Calculated properties

With PBE, we obtain for ZnSeO4 (P2/c) a mean electron effective mass of 0.22 electron masses.
Calculations on ordered Ba$_{0.5}$Sr$_{0.5}$P$_{2}$O$_{6}$ (P2/m) with PBEsol yield a mean electron effective mass of 0.54 electron masses.
Calculations on ordered YSc$_{0.5}$In$_{0.5}$N$_{2}$ (P4mm) with PBEsol yield a mean electron effective mass of 0.21 electron masses.
Calculations on Te$_{2}$Se$_{7}$ (P1) with PBE+D3 (remark: doubtful: the gap is so narrow that the bands may be inverted) yield a mean electron effective mass of 0.06 electron masses.
With WC, we obtain for GaAgSeS (I2$_{1}$2$_{1}$2$_{1}$) a mean electron effective mass of 0.09 electron masses.
With r2SCAN+rVV10, we obtain for VLaAs$_{2}$Cl$_{2}$ (Pm) a mean electron effective mass of 0.64 electron masses.
With r²SCAN, we obtain for CdSiO3 (Pmn21) (on the lattice of ZnSiO3) a mean electron effective mass of 0.46 electron masses.
Calculations on the tin sulfide SnS$_{2}$ (Fd$\bar{3}$m) with PBE+D3(BJ) yield a mean electron effective mass of 0.39 electron masses.
With r²SCAN, we obtain for ordered Cd$_{0.75}$Zn$_{0.25}$Se (Pc) a mean electron effective mass of 0.10 electron masses.
With PBEsol, we obtain for CdBaAsF (P4/nmm) (uniaxial [001] strain of +2%) a mean electron effective mass of 0.25 electron masses.
With GFN1-xTB (tight binding), we obtain for 14H-SiC (biaxial ε$_{∥}$ = -1.6%, (0001) plane) a mean electron effective mass of 0.64 electron masses. As measured, unstrained SiC (phase not stated) has an electron mass of 0.6 m_e.
Calculations on Al4PAs2Sb (Amm2) with PBE yield a mean electron effective mass of 0.14 electron masses.
Calculations on the zirconium titanium oxide ZrTi$_{2}$O$_{6}$ (C2) (biaxial ε$_{∥}$ = +1.5%, (100) plane) with PBEsol yield a mean electron effective mass of 1.16 electron masses.
Calculations on ordered Mo$_{0.75}$W$_{0.25}$S$_{2}$ (Pmm2) ((010)-plane biaxial strain: +1.6%, cell clamped out of plane) with PBE+D3(BJ) (remark: doubtful) yield a mean electron effective mass of 0.64 electron masses.
Calculations on a freestanding sheet of gallium telluride GaTe with PBE yield a mean electron effective mass of 0.28 electron masses.
With PBEsol, we obtain for In2GaAlO6 (R3) (-0.75% uniaxial strain along [1-100]) a mean electron effective mass of 0.23 electron masses.
Calculations on Al$_{3}$Ga$_{3}$PAs$_{5}$ (P3m1) (fixed In$_{3}$Al$_{3}$PAs$_{5}$ cell) with LDA yield a mean electron effective mass of 0.03 electron masses.
Calculations on In6GaAlN8 (P3m1) (+3% biaxial strain in the (0001) plane, other dimensions held) with LDA (remark: doubtful: the gap is so narrow that the bands may be inverted) yield a mean electron effective mass of 0.04 electron masses.
Calculations on the rubidium potassium telluride RbKTe$_{3}$ (Cmc2$_{1}$) with LDA yield a mean electron effective mass of 0.52 electron masses.
With SCAN, we obtain for Pb2SeSO6 (Pm) a mean electron effective mass of 0.58 electron masses.
With PBE, we obtain for the cadmium zinc telluride CdZn$_{2}$Te$_{3}$ (P3m1) (uniaxial [1$\bar{1}$00] strain of -2%) a mean electron effective mass of 0.07 electron masses.
Calculations on ordered Sn$_{0.75}$Ge$_{0.25}$O (C2/m) with rev-vdW-DF2 yield a mean electron effective mass of 0.40 electron masses.
With SCAN, we obtain for the lead zirconium oxide PbZrO$_{3}$ (Pm$\bar{3}$m) (fixed PbTiO$_{3}$ cell) a mean electron effective mass of 0.26 electron masses.
Calculations on ZrGeO$_{4}$ (Pmn2$_{1}$) ((100)-plane biaxial strain: +3%, cell clamped out of plane) with MS2 yield a mean electron effective mass of 0.34 electron masses.
With PBEsol, we obtain for Co$_{3}$Na$_{3}$GeO$_{8}$ (P2/m) a mean electron effective mass of 1.05 electron masses.
Calculations on ScGe$_{2}$SbTe$_{5}$ (P3m1) with LDA yield a mean electron effective mass of 0.31 electron masses.
Calculations on ordered PbGe$_{0.5}$Si$_{0.5}$O$_{4}$ (C2/m) with mBJ yield a mean electron effective mass of 0.20 electron masses.
Calculations on CdS (P63mc) with PBEsol yield a mean electron effective mass of 0.11 electron masses. As measured, CdS (phase not stated) has an electron mass of 0.2 m_e (isotropic).
With AM05, we obtain for the aluminum indium oxide AlInO$_{3}$ (R3c) ((0001)-plane biaxial strain: +1.6%, cell clamped out of plane) a mean electron effective mass of 0.27 electron masses.
With PBE, we obtain for PbAl2HfO6 (Imm2) a mean electron effective mass of 1.14 electron masses.
With PBE, we obtain for MgZnAl4O8 (F-43m) a mean electron effective mass of 0.36 electron masses.
With rSCAN, we obtain for Cs2Pb2Cl3Br3 (P-4m2) a mean electron effective mass of 0.27 electron masses.